compound & symmetry & system & method & MLIP adsorption energy of CO (MLIP-relaxed structure) [eV] \\
\hline
I$_6$Na$_2$Pa & Pnnm & (110) face, slab: large & PET-MAD, on a structure that it relaxed and DFT didn't & -0.47 \\